Computed values

RbCu₄S₃ (P4/mmm) (r2SCAN structure) was studied in HSE06 + Boltzmann transport with a constant relaxation time (remark: the same calculation in r2SCAN missed its lab check on Hall coefficients for a constant mean free path; so anisotropic that a polycrystal's value can lie far from the mean), where its low-field Hall coefficient R0 for H ∥ a at T = 295 K equals 7.28 ×10⁻¹⁰ m³/C, its ordinary Hall resistivity per unit field ρH/B at 295 K for weak B along c (negative for electron-like conduction) equals 4.83 ×10⁻¹⁰ m³/C and its direction-averaged ordinary low-field Hall coefficient RH at 295 K (negative for electrons) equals 6.46 ×10⁻¹⁰ m³/C. the aqueous cleavage of the Si-H bond of SiH(SiH3)2-H (a cluster model of silicon) by OH⁻ with N(CH3)4⁺ (3 further explicit waters, etchant at 1 mol/L, its parts already together, associative path) was studied in ωB97M-V/SMD//B3LYP-D4 (remark: this method missed its lab check; no saddle was found, so a constrained structure stands in for it), where its electronic energy of TS2 (Si-H bond cleavage) relative to the separated reactants equals 20.2 kJ/mol. Within r2SCAN + SOC + Boltzmann transport with a constant mean free path, BaPd₂As₂ (I4/mmm) (r2SCAN structure) (remark: not checked against measurements) is found to have a transverse Lorentz-force magnetoresistance Δρ/ρ (mean over three axes, B × MFP = 100 T nm) of 4.5 %, a transverse Lorentz-force magnetoresistance Δρ/ρ (mean over three axes, B × MFP = 1000 T nm) of 70 %, a longitudinal orbital MR ratio [ρ(B) − ρ(0)]/ρ(0) at Bℓ = 100 T nm, three-axis mean of 1.5 % and a longitudinal orbital MR ratio [ρ(B) − ρ(0)]/ρ(0) at Bℓ = 1000 T nm, three-axis mean of 22 %. Within DFT-HSE06, an O vacancy near the interface of amorphous Al2O3 on amorphous In3GaZn2O8 (0.6 Å into the amorphous In3GaZn2O8 from interface 2, at a site bonded to 1 Al + 1 Ga + 1 In) (remark: one site in one model; one charge is only metastable; the glass itself may hold the carrier; not converged with the cell's size; a lower structure may be missing; this method missed its lab check) is found to have a Fermi level above the amorphous In₃GaZn₂O₈ VBM at which charge states +2 and +1 have equal formation energy of 2.98 eV, an energy from the +2/+1 transition level up to the amorphous In₃GaZn₂O₈ CBM of -0.72 eV, a Fermi level above the amorphous Al₂O₃ VBM at which charge states +2 and +1 have equal formation energy of 3.49 eV, an energy from the +2/+1 transition level up to the amorphous Al₂O₃ CBM of 1.95 eV, a Fermi level above the amorphous In₃GaZn₂O₈ VBM at which charge states +2 and 0 have equal formation energy of 2.63 eV and an energy from the +2/0 transition level up to the amorphous In₃GaZn₂O₈ CBM of -0.37 eV. A Co-on-B substitution (CoB) in boron nitride (BN) (F-43m) (charge -1, 3 unpaired electrons, no free-carrier scattering, 1e20 defects/cm³, 300 K, relaxation-time approximation) was studied in HSE06 (partly with r2SCAN force constants) + T-matrix and Boltzmann transport (remark: the same calculation in r2SCAN missed its lab check on dopants that give free carriers; the defect's scattering is probably a little low; leaves out scattering by the defect's spin or reorientation), where its upper cutoff frequency for 50% of the cumulative phonon thermal conductivity equals 10 THz and its phonon mean free path (MFP) at which cumulative κ reaches 50% of the total equals 110 nm. the loss of one O atom from adsorbed OC(O)CC(O)CF₂O to the Cu(111) surface, leaving CF₂C(O)CC(O)O* and O* was studied in harmonic transition-state theory on r2SCAN+rVV10//rev-vdW-DF2 (remark: the same calculation in rev-vdW-DF2 missed its lab check on barriers), where its log10(k1/s⁻¹), forward step, T = 200 °C equals -2.6, its log10(k1/s⁻¹), forward step, T = 300 °C equals 0.1, its log10(k1/s⁻¹), forward step, T = 400 °C equals 2.1 and its log10 of the reverse rate coefficient in s⁻¹ per surface site at 300 °C, for unit coverages of the reacting species equals 10.3. Within rev-vdW-DF2 with HSE06 band edges, the W interstitial (Wᵢ) in rutile (titanium(IV) oxide) (with the pure elements as reservoirs) (remark: a lower state may be missing; the guest may have taken a host atom's site; an unsure finite-size correction; not checked against measurements) is found to have a midgap formation energy of -4.14 eV and an equilibrium charge state for a mid-gap Fermi level of 6 e. Within DFT-PBEsol, a free-standing 2.99 nm thick (110) film of CoAl (Pm-3m) (15 atomic layers, 300 K, current along [1-10]) (remark: not checked against measurements) is found to have a width-normalized ballistic conductance of 14.3 G₀/nm, an area-specific ballistic conductance G_bal/A of 0.371 ×10¹⁵ S/m², a ballistic conductance per unit area relative to bulk of 0.851 and a conductivity relative to bulk at the same constant relaxation time of 0.706. an O vacancy with added S near the interface of amorphous SiO2 on amorphous InGaZnO4 (1.3 Å into the amorphous InGaZnO4 from interface 1) was studied in DFT-HSE06 (remark: one site in one model; this method missed its lab check), where its a_iso (33S, atom with the most spin, q = +3) equals 32.6 MHz. gaseous IrCp(CO)(OH2) (name: aqua(carbonyl)(cyclopentadienyl)iridium) was studied in ωB97X-D3(BJ), where its Hirshfeld charge q(Ir) equals -0.02 e, its charge on the Cp moiety from Hirshfeld population analysis equals -0.04 e, its carbonyl ligand Hirshfeld charge q(CO) equals -0.18 e and its Hirshfeld charge on the aqua ligand equals 0.24 e. Within r2SCAN+rVV10, a surface C atom (bonded to 3 H, and to C of the adsorbate; 1.6 Å above the adsorbate-free surface's top heavy atom) beside reacted EtCOOH (turned into C4H9O2 (with CH3 from the slab, on Si)) on amorphous SiO₂ bearing 4.1 silicon-bound CH₃ groups per square nanometer (coverage 0.69 per nm²) (remark: one small patch, and a learned potential made the glass; other products may be lower) is found to have a r(C-H) of 1.09 Å and a C–C bond distance to the adsorbed species of 1.51 Å. Within DFT-r2SCAN, an O atom (bonded to 1 In, 1 Ga and 1 Zn; 1.77 Å from the defect) at interstitial H (charge +1; as a hydroxyl; nearest metals Ga at 2.3 Å, Zn at 2.4 Å, Ga at 2.8 Å, In at 3.1 Å and Zn at 3.2 Å) in amorphous In-Ga-Zn-O (In:Ga:Zn = 4:2:3) (remark: such values missed their lab check; a learned potential made the glass; the sign means little, as η is near 1) is found to have a C_Q(¹⁷O) of -3.73 MHz and an electric field gradient asymmetry parameter of 0.97.